Formula; Case; Method; Remark; Photon energy at which the O K-edge absorption cross section first reaches 0.25 Mb [eV]; Centre of gravity of the oxygen K-edge X-ray absorption spectrum over 528–548 eV [eV]; O K-edge XANES peak energy (peak 1 of 3) [eV]; Energy of the 2nd of 3 maxima in the oxygen K-edge X-ray absorption spectrum [eV]; Energy of the 3rd of 3 absorption maxima at the oxygen K edge [eV]
low-density a-InGaZnO4 (ρ = 5.53 g/cm³); O atom (neighbours Ga at 1.86 Å (which has 4 O), Zn at 1.94 Å (4 O), In at 2.32 Å (6 O), In at 2.40 Å (6 O)), defect-free, quenched sample 4, 1 eV broadening, energy scale calibrated to ZnO's measured peak; r²SCAN with half a core hole; "such values missed their lab check; a learned potential made the glass"; 532.02; 538.92; 533.7; 537.0; 546.1